the gas-phase reaction (cod)Ir(acac) + SiH2Cl2 → (cod)Ir(SiHCl2) + acacH (Hacac: acetylacetone (enol), acac: acetylacetonate, cod: 1,5-cyclooctadiene) was studied in transition-state theory with Eckart tunneling on PW6B95-D3(BJ)//ωB97X-D3(BJ) (remark: not checked against measurements), where its common logarithm of the high-pressure limiting rate coefficient in cm³ molecule⁻¹ s⁻¹ at 100 °C equals -21.1, its common logarithm of the high-pressure limiting rate coefficient in cm³ molecule⁻¹ s⁻¹ at 200 °C equals -19.6, its common logarithm of the high-pressure limiting rate coefficient in cm³ molecule⁻¹ s⁻¹ at 300 °C equals -18.8 and its common logarithm of the high-pressure limiting rate coefficient in cm³ molecule⁻¹ s⁻¹ at 400 °C equals -18.2.
Within transition-state theory with Eckart tunneling on PW6B95-D3(BJ)//ωB97X-D3(BJ), the gas-phase ligand exchange Ni(EtCp)2 + Al(CH3)3 → Ni(EtCp)(CH3) + Al(EtCp)(CH3)2 (remark: not checked against measurements) is found to have a common logarithm of the high-pressure limiting rate coefficient in cm³ molecule⁻¹ s⁻¹ at 100 °C of -23.1, a common logarithm of the high-pressure limiting rate coefficient in cm³ molecule⁻¹ s⁻¹ at 200 °C of -20.0, a common logarithm of the high-pressure limiting rate coefficient in cm³ molecule⁻¹ s⁻¹ at 300 °C of -18.4 and a common logarithm of the high-pressure limiting rate coefficient in cm³ molecule⁻¹ s⁻¹ at 400 °C of -17.9.
Within transition-state theory with Eckart tunneling on CCSD(T)//ωB97X-D3(BJ), the abstraction AlF3(g) + GeH3(g) → AlF2(g) + GeH3F(g) (remark: this method's rates of abstraction were about tenfold off measurements; in ωB97M-V at 300 °C it's limited by the products' separation, so only an upper bound; its basis overbinds saddles with such heavy atoms, so the barrier is probably too low) is found to have a common logarithm of the high-pressure limiting rate coefficient in cm³ molecule⁻¹ s⁻¹ at 100 °C of -25.7, a common logarithm of the high-pressure limiting rate coefficient in cm³ molecule⁻¹ s⁻¹ at 200 °C of -22.2, a common logarithm of the high-pressure limiting rate coefficient in cm³ molecule⁻¹ s⁻¹ at 300 °C of -19.9 and a common logarithm of the high-pressure limiting rate coefficient in cm³ molecule⁻¹ s⁻¹ at 400 °C of -18.4.
the gas-phase protolysis MnCp2 + CH3C(O)OH → Mn(CH3C(O)O)Cp + CpH was studied in transition-state theory with Eckart tunneling on PW6B95-D3(BJ)//ωB97X-D3(BJ) (remark: the same calculation in ωB97M-V missed its lab check on rates; a ground state's spin is unsure), where its common logarithm of the high-pressure limiting rate coefficient in cm³ molecule⁻¹ s⁻¹ at 100 °C equals -15.2, its common logarithm of the high-pressure limiting rate coefficient in cm³ molecule⁻¹ s⁻¹ at 200 °C equals -15.0, its common logarithm of the high-pressure limiting rate coefficient in cm³ molecule⁻¹ s⁻¹ at 300 °C equals -14.9 and its common logarithm of the high-pressure limiting rate coefficient in cm³ molecule⁻¹ s⁻¹ at 400 °C equals -14.8.
Within transition-state theory with Eckart tunneling on ωB97M-V//ωB97X-D3(BJ), RuHCl3 + SiH4 → RuH2Cl2 + SiH3Cl (gas-phase ligand exchange) (remark: not checked against measurements; a ground state's spin is unsure; spin-contaminated; needs a change of spin, so may be far slower; a path in another spin may be far faster) is found to have a log₁₀ k∞ at 100 °C (singlet PES, k∞ in cm³ molec⁻¹ s⁻¹) of -15.8, a log₁₀ k∞ at 200 °C (singlet PES, k∞ in cm³ molec⁻¹ s⁻¹) of -15.3, a log₁₀ k∞ at 300 °C (singlet PES, k∞ in cm³ molec⁻¹ s⁻¹) of -14.9 and a log₁₀ k∞ at 400 °C (singlet PES, k∞ in cm³ molec⁻¹ s⁻¹) of -14.6.
Within transition-state theory with Eckart tunneling on PW6B95-D3(BJ)//ωB97X-D3(BJ), the gas-phase abstraction IrH(CO)4 + NH2 → Ir(CO)4 + NH3 (remark: not checked against measurements; overstated, as the saddle lies below the reactants; strong spin-orbit coupling is left out) is found to have a common logarithm of the high-pressure limiting rate coefficient in cm³ molecule⁻¹ s⁻¹ at 100 °C of -12.6, a common logarithm of the high-pressure limiting rate coefficient in cm³ molecule⁻¹ s⁻¹ at 200 °C of -12.6, a common logarithm of the high-pressure limiting rate coefficient in cm³ molecule⁻¹ s⁻¹ at 300 °C of -12.6 and a common logarithm of the high-pressure limiting rate coefficient in cm³ molecule⁻¹ s⁻¹ at 400 °C of -12.6.
the gas-phase protolysis InCp + PH3 → In(PH2) + CpH was studied in transition-state theory with Eckart tunneling on CCSD(T)//ωB97X-D3(BJ) (remark: the same calculation in ωB97M-V missed its lab check on rates; its basis overbinds saddles with such heavy atoms, so the barrier is probably too low), where its common logarithm of the high-pressure limiting rate coefficient in cm³ molecule⁻¹ s⁻¹ at 100 °C equals -32.9, its common logarithm of the high-pressure limiting rate coefficient in cm³ molecule⁻¹ s⁻¹ at 200 °C equals -28.8, its common logarithm of the high-pressure limiting rate coefficient in cm³ molecule⁻¹ s⁻¹ at 300 °C equals -26.0 and its common logarithm of the high-pressure limiting rate coefficient in cm³ molecule⁻¹ s⁻¹ at 400 °C equals -23.9.
Within transition-state theory with Eckart tunneling on r2SCAN-D4//ωB97X-D3(BJ), the gas-phase silylation Pt(MeCp)(CH3)3 + Si2Cl6 → Pt(SiCl3)(MeCp)(CH3)2 + SiCl3CH3 (remark: not checked against measurements; part of the path wasn't followed, so the barrier may be higher; a far lower saddle may exist) is found to have a common logarithm of the high-pressure limiting rate coefficient in cm³ molecule⁻¹ s⁻¹ at 100 °C of -46.2, a common logarithm of the high-pressure limiting rate coefficient in cm³ molecule⁻¹ s⁻¹ at 200 °C of -40.0, a common logarithm of the high-pressure limiting rate coefficient in cm³ molecule⁻¹ s⁻¹ at 300 °C of -35.9 and a common logarithm of the high-pressure limiting rate coefficient in cm³ molecule⁻¹ s⁻¹ at 400 °C of -33.0.
the vapor-phase exchange reaction of Ir(CH2CHCH2)(CO)3 with SiH3N(CH3)2 yielding Ir(N(CH3)2)(CO)3 and SiH3CH2CHCH2 was studied in transition-state theory with Eckart tunneling on ωB97M-V//ωB97X-D3(BJ) (remark: not checked against measurements; a far lower saddle may exist), where its common logarithm of the high-pressure limiting rate coefficient in cm³ molecule⁻¹ s⁻¹ at 100 °C equals -34.6, its common logarithm of the high-pressure limiting rate coefficient in cm³ molecule⁻¹ s⁻¹ at 200 °C equals -30.9, its common logarithm of the high-pressure limiting rate coefficient in cm³ molecule⁻¹ s⁻¹ at 300 °C equals -28.5 and its common logarithm of the high-pressure limiting rate coefficient in cm³ molecule⁻¹ s⁻¹ at 400 °C equals -26.7.
the formation of V(BCl2O)Cl4 from VOCl3 and BCl3 via gas-phase addition was studied in transition-state theory with Eckart tunneling on PBE0-D3(BJ)//ωB97X-D3(BJ) (remark: not checked against measurements; may be far slower at low pressure), where its common logarithm of the high-pressure limiting rate coefficient in cm³ molecule⁻¹ s⁻¹ at 100 °C equals -22.4, its common logarithm of the high-pressure limiting rate coefficient in cm³ molecule⁻¹ s⁻¹ at 200 °C equals -21.0, its common logarithm of the high-pressure limiting rate coefficient in cm³ molecule⁻¹ s⁻¹ at 300 °C equals -20.0 and its common logarithm of the high-pressure limiting rate coefficient in cm³ molecule⁻¹ s⁻¹ at 400 °C equals -19.2.
the gas-phase abstraction Mo((CH3)3CN)2(N(CH3)2)2 + H → Mo((CH3)3CN)2(CH3NCH2)(N(CH3)2) + H2 was studied in transition-state theory with Eckart tunneling on r2SCAN-D4//ωB97X-D3(BJ) (remark: not checked against measurements), where its common logarithm of the high-pressure limiting rate coefficient in cm³ molecule⁻¹ s⁻¹ at 100 °C equals -8.9, its common logarithm of the high-pressure limiting rate coefficient in cm³ molecule⁻¹ s⁻¹ at 200 °C equals -9.2, its common logarithm of the high-pressure limiting rate coefficient in cm³ molecule⁻¹ s⁻¹ at 300 °C equals -9.4 and its common logarithm of the high-pressure limiting rate coefficient in cm³ molecule⁻¹ s⁻¹ at 400 °C equals -9.5.
the gas-phase addition Mo((CH3)3CN)2Cl2 + HCl → Mo((CH3)3CNH)((CH3)3CN)Cl3 was studied in transition-state theory with Eckart tunneling on ωB97M-V//ωB97X-D3(BJ) (remark: not checked against measurements; may be far slower at low pressure), where its common logarithm of the high-pressure limiting rate coefficient in cm³ molecule⁻¹ s⁻¹ at 100 °C equals -15.6, its common logarithm of the high-pressure limiting rate coefficient in cm³ molecule⁻¹ s⁻¹ at 200 °C equals -15.2, its common logarithm of the high-pressure limiting rate coefficient in cm³ molecule⁻¹ s⁻¹ at 300 °C equals -14.9 and its common logarithm of the high-pressure limiting rate coefficient in cm³ molecule⁻¹ s⁻¹ at 400 °C equals -14.7.
the gas-phase protonolysis CpIn + HI → InI + CpH was studied in transition-state theory with Eckart tunneling on PW6B95-D3(BJ)//ωB97X-D3(BJ) (remark: the same calculation in ωB97M-V missed its lab check on rates), where its common logarithm of the high-pressure limiting rate coefficient in cm³ molecule⁻¹ s⁻¹ at 100 °C equals -17.2, its common logarithm of the high-pressure limiting rate coefficient in cm³ molecule⁻¹ s⁻¹ at 200 °C equals -16.3, its common logarithm of the high-pressure limiting rate coefficient in cm³ molecule⁻¹ s⁻¹ at 300 °C equals -15.7 and its common logarithm of the high-pressure limiting rate coefficient in cm³ molecule⁻¹ s⁻¹ at 400 °C equals -15.2.
Within transition-state theory with Eckart tunneling on r2SCAN-D4//ωB97X-D3(BJ), the gas-phase reaction Al(N(CH3)2)3 + CH3 → Al(CH3NCH2)(N(CH3)2)2 + CH4 is found to have a common logarithm of the high-pressure limiting rate coefficient in cm³ molecule⁻¹ s⁻¹ at 100 °C of -14.7, a common logarithm of the high-pressure limiting rate coefficient in cm³ molecule⁻¹ s⁻¹ at 200 °C of -14.4, a common logarithm of the high-pressure limiting rate coefficient in cm³ molecule⁻¹ s⁻¹ at 300 °C of -14.0 and a common logarithm of the high-pressure limiting rate coefficient in cm³ molecule⁻¹ s⁻¹ at 400 °C of -13.8.
the gas-phase protolysis SiF2I2 + HI → SiFI3 + HF was studied in transition-state theory with Eckart tunneling on PW6B95-D3(BJ)//ωB97X-D3(BJ) (remark: the same calculation in ωB97M-V missed its lab check on rates), where its common logarithm of the high-pressure limiting rate coefficient in cm³ molecule⁻¹ s⁻¹ at 100 °C equals -37.2, its common logarithm of the high-pressure limiting rate coefficient in cm³ molecule⁻¹ s⁻¹ at 200 °C equals -32.3, its common logarithm of the high-pressure limiting rate coefficient in cm³ molecule⁻¹ s⁻¹ at 300 °C equals -29.1 and its common logarithm of the high-pressure limiting rate coefficient in cm³ molecule⁻¹ s⁻¹ at 400 °C equals -26.8.
the gas-phase protolysis Ru(C2H5)Cp(CO)2 + CH3CH2OH → Ru(CH3CH2O)(C2H5)(CO)2 + CpH was studied in transition-state theory with Eckart tunneling on r2SCAN-D4//ωB97X-D3(BJ) (remark: the same calculation in ωB97M-V missed its lab check on rates), where its common logarithm of the high-pressure limiting rate coefficient in cm³ molecule⁻¹ s⁻¹ at 100 °C equals -28.4, its common logarithm of the high-pressure limiting rate coefficient in cm³ molecule⁻¹ s⁻¹ at 200 °C equals -25.4, its common logarithm of the high-pressure limiting rate coefficient in cm³ molecule⁻¹ s⁻¹ at 300 °C equals -23.6 and its common logarithm of the high-pressure limiting rate coefficient in cm³ molecule⁻¹ s⁻¹ at 400 °C equals -22.3.
Within transition-state theory with Eckart tunneling on PBE0-D3(BJ)//ωB97X-D3(BJ), the gas-phase oxidative addition of H2O to IrH(PF3)3 to form IrH2(OH)(PF3)3 (remark: the same calculation in ωB97M-V missed its lab check on rates; may be far slower at low pressure) is found to have a common logarithm of the high-pressure limiting rate coefficient in cm³ molecule⁻¹ s⁻¹ at 100 °C of -27.4, a common logarithm of the high-pressure limiting rate coefficient in cm³ molecule⁻¹ s⁻¹ at 200 °C of -24.6, a common logarithm of the high-pressure limiting rate coefficient in cm³ molecule⁻¹ s⁻¹ at 300 °C of -22.7 and a common logarithm of the high-pressure limiting rate coefficient in cm³ molecule⁻¹ s⁻¹ at 400 °C of -21.3.